First-principles data

RPBE on rescaled r2SCAN geometries predicts that a single O atom inserted into amorphous W$_2$C (one simulated sample, most stable site, local environment of W at 2.04, 2.07, 2.09 and 2.10 Å, neglecting zero-point motion) (remark: not checked against measurements; a learned potential made the glass) has an energy change per atom on dissolving from triplet O$_2$ gas into the most stable site of -1.34 eV.
r²SCAN predicts that an extra Cl atom in amorphous Ti35Si22N43 (in one cell, at the most stable site, with nearby atoms Ti 2.47, Ti 2.51, N 2.54, Ti 2.57, Ti 2.65, N 2.78, Ti 3.04 Å away, without zero-point energy) (remark: not checked against measurements; the glass itself settled at a site, which makes this unsure; a most stable site has a host atom moved to another place, and a lower one may have been missed; a learned potential made the glass) has a lowest site solution energy per atom referenced to gaseous Cl$_2$ of -1.13 eV.
RPBE on rescaled r2SCAN geometries gives a single C atom inserted into amorphous W$_2$N (mean over sampled cells, zero-point vibrations neglected) (remark: not checked against measurements; the glass itself settled at a site, which makes this unsure; a learned potential made the glass) a solution energy at the most stable site (per atom, from diamond) of -0.74 eV.
RPBE on rescaled r2SCAN geometries gives a single F atom inserted into amorphous Ti$_{35}$Al$_{15}$N$_{50}$ (in one cell, at the most stable site, with nearby atoms Al 1.81, Ti 2.05, N 2.52 Å away, without zero-point energy) (remark: not checked against measurements; a most stable site has a host atom moved to another place, and a lower one may have been missed; a learned potential made the glass) a lowest site solution energy per atom referenced to gaseous F$_2$ of -4.08 eV.
RPBE on rescaled r2SCAN geometries gives a single Cl atom inserted into amorphous Ta$_2$N (one simulated sample, most stable site, local environment of Ta at 2.44, 2.46, 2.50 and 2.72 Å, neglecting zero-point motion) (remark: not checked against measurements; a cell of the glass isn't fully settled; a learned potential made the glass) a lowest site solution energy per atom referenced to gaseous Cl$_2$ of -0.32 eV.